[r2SCAN+rVV10] Ca-doped polar orthorhombic Hf0.5Zr0.5O2 (Pca2₁) with Ca on 3.12% of cation sites and charge-compensating vacancies on 1.56% of O sites, film orientation (001), biaxial strain -1%, alloy model: one Zr16Hf15CaO63 SQS, domain state: single, tensor axes: 1 = long axis, 3 = P direction from the fluorite reference (remark: not checked against measurements): piezoelectric stress coefficient e33 = -1.10 C/m2, piezoelectric stress coefficient e31 = -0.85 C/m2, piezoelectric stress coefficient e32 = -1.64 C/m2, piezoelectric stress coefficient e15 = -0.08 C/m2, piezoelectric stress coefficient e24 = 0.71 C/m2